Calculated properties

Within DFT-r2SCAN, Ca2Au2AsP (P-6m2, hexagonal) is found to have an Au 5d electron count per atom (filled states) of 9.6, a centroid of the occupied Au 5d PDOS (E_F = 0) of -5.78 eV, an As 4s electron count per atom (filled states) of 1.8, a centroid of the occupied As 4s PDOS (E_F = 0) of -11.98 eV, an As 4p electron count per atom (filled states) of 4.5 and a centroid of the occupied As 4p PDOS (E_F = 0) of -3.82 eV.

Within DFT-r2SCAN, Y2ZrRu3 (Cmmm, orthorhombic) is found to have an Y 4d electron count per atom (filled states) of 2.1, a centroid of the occupied Y 4d PDOS (E_F = 0) of -1.94 eV, a Zr 4d electron count per atom (filled states) of 2.8, a centroid of the occupied Zr 4d PDOS (E_F = 0) of -2.24 eV, a Ru 4d electron count per atom (filled states) of 7.5 and a centroid of the occupied Ru 4d PDOS (E_F = 0) of -1.72 eV.

Within DFT-r2SCAN, Ru5ZnAl6 (Immm, orthorhombic) is found to have a Ru 4d electron count per atom (filled states) of 7.7, a centroid of the occupied Ru 4d PDOS (E_F = 0) of -2.24 eV, a Zn 3d electron count per atom (filled states) of 9.9, a centroid of the occupied Zn 3d PDOS (E_F = 0) of -7.82 eV, an Al 3p electron count per atom (filled states) of 2.1 and a centroid of the occupied Al 3p PDOS (E_F = 0) of -3.98 eV.

Pd8AuAs2 (C2/m, monoclinic) was studied in DFT-r2SCAN, where its Pd 4d electron count per atom (filled states) equals 9.3, its centroid of the occupied Pd 4d PDOS (E_F = 0) equals -2.73 eV, its Au 5d electron count per atom (filled states) equals 9.7, its centroid of the occupied Au 5d PDOS (E_F = 0) equals -3.83 eV, its As 4s electron count per atom (filled states) equals 1.6 and its centroid of the occupied As 4s PDOS (E_F = 0) equals -12.43 eV.

C8H8Cl2CoN2S2 (C2/c, monoclinic) was studied in r²SCAN+rVV10, where its N 2p electron count per atom (filled states) equals 3.9, its occupied N 2p band centre relative to the VBM equals -6.83 eV, its H 1s electron count per atom (filled states) equals 0.6, its occupied H 1s band centre relative to the VBM equals -7.22 eV, its Co 3d electron count per atom (filled states) equals 7.4 and its occupied Co 3d band centre relative to the VBM equals -2.24 eV.

Within r²SCAN+U, Ba2MnPuO6 (Fm-3m) is found to have a Pu 5f electron count per atom (filled states) of 4.8, an occupied Pu 5f band centre relative to the VBM of -1.66 eV, an O 2p electron count per atom (filled states) of 5.0 and an occupied O 2p band centre relative to the VBM of -2.80 eV.

V2Mo3Cr (Cmmm) was studied in DFT-r2SCAN, where its V 3d electron count per atom (filled states) equals 3.9, its centroid of the occupied V 3d PDOS (E_F = 0) equals -1.79 eV, its Mo 4d electron count per atom (filled states) equals 5.3, its centroid of the occupied Mo 4d PDOS (E_F = 0) equals -2.43 eV, its Cr 3d electron count per atom (filled states) equals 5.1 and its centroid of the occupied Cr 3d PDOS (E_F = 0) equals -1.98 eV.

Within DFT-r2SCAN, La2ZnIrO6 (R-3, rhombohedral) is found to have a La 5d electron count per atom (filled states) of 1.2, an occupied La 5d band centre relative to the VBM of -4.26 eV, a La 4f electron count per atom (filled states) of 0.2, an occupied La 4f band centre relative to the VBM of -3.23 eV, a Zn 3d electron count per atom (filled states) of 9.9 and an occupied Zn 3d band centre relative to the VBM of -5.83 eV.

HfNi4Al8 (I4/mmm) was studied in DFT-r2SCAN, where its Hf 5d electron count per atom (filled states) equals 3.3, its centroid of the occupied Hf 5d PDOS (E_F = 0) equals -2.56 eV, its Ni 3d electron count per atom (filled states) equals 8.9, its centroid of the occupied Ni 3d PDOS (E_F = 0) equals -2.51 eV, its Al 3p electron count per atom (filled states) equals 2.3 and its centroid of the occupied Al 3p PDOS (E_F = 0) equals -4.33 eV.

Within r²SCAN+U, ZnNiP2O7 (P-1) is found to have an O 2p electron count per atom (filled states) of 5.1 and an occupied O 2p band centre relative to the VBM of -3.35 eV.

Within DFT-r2SCAN, YScGa3 (Cmcm) is found to have a Ga 4p electron count per atom (filled states) of 2.5 and a centroid of the occupied Ga 4p PDOS (E_F = 0) of -2.60 eV.

Within DFT-r2SCAN, TaCoSi (Pnma, orthorhombic) is found to have a Ta 5d electron count per atom (filled states) of 4.2, a centroid of the occupied Ta 5d PDOS (E_F = 0) of -3.02 eV, a Co 3d electron count per atom (filled states) of 8.0, a centroid of the occupied Co 3d PDOS (E_F = 0) of -2.18 eV, a Si 3p electron count per atom (filled states) of 3.0 and a centroid of the occupied Si 3p PDOS (E_F = 0) of -4.30 eV.

Ta4AuGaC2 (P-6m2, hexagonal) was studied in DFT-r2SCAN, where its Ga 4p electron count per atom (filled states) equals 2.2, its centroid of the occupied Ga 4p PDOS (E_F = 0) equals -3.55 eV, its C 2p electron count per atom (filled states) equals 3.3 and its centroid of the occupied C 2p PDOS (E_F = 0) equals -5.36 eV.

Ni4Cu9Al11 (Cmmm, orthorhombic) was studied in DFT-r2SCAN, where its Ni 3d electron count per atom (filled states) equals 9.0, its centroid of the occupied Ni 3d PDOS (E_F = 0) equals -2.47 eV, its Cu 3d electron count per atom (filled states) equals 9.7, its centroid of the occupied Cu 3d PDOS (E_F = 0) equals -3.89 eV, its Al 3p electron count per atom (filled states) equals 2.5 and its centroid of the occupied Al 3p PDOS (E_F = 0) equals -4.39 eV.

VHBrCl6 (P1, triclinic) was studied in r²SCAN+rVV10, where its Cl 3p electron count per atom (filled states) equals 5.3 and its occupied Cl 3p band centre relative to the VBM equals -3.06 eV.

Within r²SCAN+rVV10, LaAgSb2 (P4/nmm, tetragonal) is found to have a Sb 5s electron count per atom (filled states) of 1.6, a centroid of the occupied Sb 5s PDOS (E_F = 0) of -9.13 eV, a Sb 5p electron count per atom (filled states) of 3.6 and a centroid of the occupied Sb 5p PDOS (E_F = 0) of -2.44 eV.

Within DFT-r2SCAN, LiCa2InGe2 (Pnma, orthorhombic) is found to have a Ge 4p electron count per atom (filled states) of 3.8 and an occupied Ge 4p band centre relative to the VBM of -2.23 eV.

CoRhPd2As2 (P-4m2, tetragonal) was studied in DFT-r2SCAN, where its Co 3d electron count per atom (filled states) equals 8.0, its centroid of the occupied Co 3d PDOS (E_F = 0) equals -1.66 eV, its Rh 4d electron count per atom (filled states) equals 8.2, its centroid of the occupied Rh 4d PDOS (E_F = 0) equals -3.52 eV, its Pd 4d electron count per atom (filled states) equals 9.2 and its centroid of the occupied Pd 4d PDOS (E_F = 0) equals -3.08 eV.

La2CuScSe5 (Cmc2_1, orthorhombic) was studied in DFT-r2SCAN, where its La 5d electron count per atom (filled states) equals 1.8, its La 4f electron count per atom (filled states) equals 0.2, its occupied La 4f band centre relative to the VBM equals -2.20 eV, its Cu 3d electron count per atom (filled states) equals 9.7, its occupied Cu 3d band centre relative to the VBM equals -2.08 eV and its Sc 3d electron count per atom (filled states) equals 1.7.

NiSiF6 (nickel fluorosilicate) (P-31c, trigonal) was studied in r²SCAN+U, where its Ni 3d electron count per atom (filled states) equals 8.1, its occupied Ni 3d band centre relative to the VBM equals -1.41 eV, its Si 3p electron count per atom (filled states) equals 0.6, its occupied Si 3p band centre relative to the VBM equals -5.20 eV, its F 2p electron count per atom (filled states) equals 5.7 and its occupied F 2p band centre relative to the VBM equals -2.91 eV.

Cu3SbF12 (Im-3m, cubic) was studied in DFT-r2SCAN, where its Cu 3d electron count per atom (filled states) equals 8.9, its centroid of the occupied Cu 3d PDOS (E_F = 0) equals -2.82 eV, its Sb 5s electron count per atom (filled states) equals 0.6, its centroid of the occupied Sb 5s PDOS (E_F = 0) equals -10.56 eV, its Sb 5p electron count per atom (filled states) equals 0.8 and its centroid of the occupied Sb 5p PDOS (E_F = 0) equals -7.47 eV.

Zr4PtCu3 (Pmm2) was studied in DFT-r2SCAN, where its Zr 4d electron count per atom (filled states) equals 3.1, its centroid of the occupied Zr 4d PDOS (E_F = 0) equals -2.07 eV, its Pt 5d electron count per atom (filled states) equals 8.8, its centroid of the occupied Pt 5d PDOS (E_F = 0) equals -4.34 eV, its Cu 3d electron count per atom (filled states) equals 9.6 and its centroid of the occupied Cu 3d PDOS (E_F = 0) equals -3.57 eV.

Na2PtBr6 (P21/c) was studied in r²SCAN+rVV10, where its Pt 5d electron count per atom (filled states) equals 8.3, its occupied Pt 5d band centre relative to the VBM equals -3.29 eV, its Br 4p electron count per atom (filled states) equals 5.4 and its occupied Br 4p band centre relative to the VBM equals -1.63 eV.

Within r²SCAN+rVV10, RbKCd2Br6 (C2/c, monoclinic) is found to have a Rb 4p electron count per atom (filled states) of 6.0, an occupied Rb 4p band centre relative to the VBM of -9.18 eV, a K 3p electron count per atom (filled states) of 6.0, an occupied K 3p band centre relative to the VBM of -11.83 eV, a Cd 4d electron count per atom (filled states) of 10 and an occupied Cd 4d band centre relative to the VBM of -7.06 eV.

Within DFT-r2SCAN, Sc2NiGe3 (Cm, monoclinic) is found to have a Sc 3d electron count per atom (filled states) of 2.0, a centroid of the occupied Sc 3d PDOS (E_F = 0) of -2.00 eV, a Ni 3d electron count per atom (filled states) of 8.9, a centroid of the occupied Ni 3d PDOS (E_F = 0) of -2.30 eV, a Ge 4s electron count per atom (filled states) of 1.4 and a centroid of the occupied Ge 4s PDOS (E_F = 0) of -9.03 eV.

C10H4Cl6N2 (C2/c, monoclinic) was studied in r²SCAN+rVV10, where its C 2p electron count per atom (filled states) equals 2.5, its occupied C 2p band centre relative to the VBM equals -4.90 eV, its H 1s electron count per atom (filled states) equals 0.7, its occupied H 1s band centre relative to the VBM equals -5.52 eV, its N 2p electron count per atom (filled states) equals 3.5 and its occupied N 2p band centre relative to the VBM equals -3.06 eV.

Within r²SCAN+rVV10, RbNiThS3 (Cmcm) is found to have a Rb 4p electron count per atom (filled states) of 6.0, an occupied Rb 4p band centre relative to the VBM of -11.09 eV, a Ni 3d electron count per atom (filled states) of 8.7, an occupied Ni 3d band centre relative to the VBM of -1.53 eV, a Th 6d electron count per atom (filled states) of 2.4 and a Th 5f electron count per atom (filled states) of 0.7.

Within r²SCAN+rVV10, Cu2HgGeTeSe3 (Cm, monoclinic) is found to have a Cu 3d electron count per atom (filled states) of 9.8, a centroid of the occupied Cu 3d PDOS (E_F = 0) of -2.23 eV, a Hg 5d electron count per atom (filled states) of 10, a centroid of the occupied Hg 5d PDOS (E_F = 0) of -7.41 eV, a Ge 4s electron count per atom (filled states) of 1.4 and a centroid of the occupied Ge 4s PDOS (E_F = 0) of -10.02 eV.

Within DFT-r2SCAN, Y5Sn4 (Pnma, orthorhombic) is found to have an Y 4d electron count per atom (filled states) of 2.0, a centroid of the occupied Y 4d PDOS (E_F = 0) of -1.82 eV, a Sn 5s electron count per atom (filled states) of 1.4, a centroid of the occupied Sn 5s PDOS (E_F = 0) of -7.25 eV, a Sn 5p electron count per atom (filled states) of 3.2 and a centroid of the occupied Sn 5p PDOS (E_F = 0) of -1.91 eV.

Within DFT-r2SCAN, Lu2ReB6 (Pbam) is found to have a B 2p electron count per atom (filled states) of 2.5 and a centroid of the occupied B 2p PDOS (E_F = 0) of -4.21 eV.

Pb2BrF3 (C2/m, monoclinic) was studied in DFT-r2SCAN, where its Pb 6s electron count per atom (filled states) equals 1.9, its occupied Pb 6s band centre relative to the VBM equals -5.07 eV, its Pb 6p electron count per atom (filled states) equals 0.8, its occupied Pb 6p band centre relative to the VBM equals -3.00 eV, its Br 4p electron count per atom (filled states) equals 5.5 and its occupied Br 4p band centre relative to the VBM equals -0.65 eV.

Within r²SCAN+rVV10, SiAs2 (silicon diarsenide) (C2/m, monoclinic) is found to have a Si 3p electron count per atom (filled states) of 2.4, an As 4s electron count per atom (filled states) of 1.7, an occupied As 4s band centre relative to the VBM of -10.41 eV, an As 4p electron count per atom (filled states) of 3.4 and an occupied As 4p band centre relative to the VBM of -3.26 eV.